Ta2CrC3 (Immm, no. 71)
functional: GGA-PBE
magnetization M: 0.37 μB/atom

GaTaSi2 (R3m, no. 160), at p = 8 GPa
functional: GGA-PBE
cell volume per atom: 16.2 A^3/atom

LiMg6MnO8 (P4/mmm, no. 123), biaxially strained by -1% in the (100) plane
functional: PET-OMat-S (machine-learned potential)
E_strained − E_unstrained: 1.651 meV per atom
average in-plane stress (tensile positive): -2.887 GPa

CuMnO2 (P-1, no. 2)
functional: GGA-PBEsol
remark: doubtful: the k-points may have missed a band edge, or a crossing of bands
average electron effective mass: 0.81 m_0

La2YLuO6 (P3m1, no. 156), +1.5% strain along the [11-20] axis, no transverse cell relaxation
functional: revPBE
remark: doubtful
harmonic average of the effective mass of holes over crystal directions: 3.986 m_0

MgNb2O6 (magnesium niobate) (P4_2/mnm, no. 136), biaxially strained by -1% in the (001) plane
functional: GGA-PBEsol
remark: doubtful: the k-points may have missed a band edge, or a crossing of bands
average electron effective mass: 1.20 m_0

ScAlO3 (scandium aluminate) (R3c, no. 161), uniaxial strain ε = -1% along [1-100]
functional: rigid-ion Morse (force field)
E_strained − E_unstrained: 1.009 meV per atom
uniaxial stress σ (positive in tension): -3.183 GPa

cubic perovskite calcium titanium oxide, +2% equibiaxial strain in (001), other strain components zero
functional: GGA-PBE
E_strained − E_unstrained: 11.45 meV per atom
average in-plane stress (tensile positive): 7.696 GPa

HfSeTe, ultrathin sheet, at the lattice parameters of WSeTe
functional: GGA-PBEsol
mean nearest-neighbour (NN) spacing: 2.689 Å
thickness t measured between outermost atomic centres: 3.837 Å
average distance from the Hf site to its 6 nearest neighbors: 2.742 Å

LiZnN (P-43m)
functional: GGA-PBE
harmonic average of the effective mass of holes over crystal directions: 0.361 m_0
Hill-averaged shear modulus G_H: 65.45 GPa
Hill-averaged Young's modulus: 161.3 GPa
maximum phonon frequency at Γ (simulation cell): 515.4 cm^-1
energy relative to the F-43m ordering: 66.81 meV per atom
ν_H: 0.232

HgTl2C2 (P-3m1, no. 164)
functional: rev-vdW-DF2
cell volume per atom: 18.8 A^3/atom

GaSi2 (P-3m1)
functional: PW91
remark: doubtful
density of states within about 0.2 eV of the Fermi energy: 0.390 states/eV per atom

CaPbTi2O6 (P4/mmm, no. 123), at p = 2 GPa
functional: CHGNet 0.3.0 (machine-learned potential)
cell volume per atom: 12.0 A^3/atom

ordered Ti0.5Zr0.5C (P4/mmm, no. 123)
functional: rev-vdW-DF2
cell volume per atom: 11.7 A^3/atom

Cd2HgZnS4 (P3m1, no. 156), biaxially strained by +1.6% in the (0001) plane
functional: GGA-PBE
cell volume per atom: 25.2 A^3/atom

Heusler Ni2MnSn
functional: PW91
density of states within about 0.2 eV of the Fermi energy: 0.652 states/eV per atom
average electron speed at the Fermi level: 4.458 10⁵ m/s
spin polarization ratio near the Fermi energy: -28.90 %
highest spin moment of any atom: 3.389 μ_B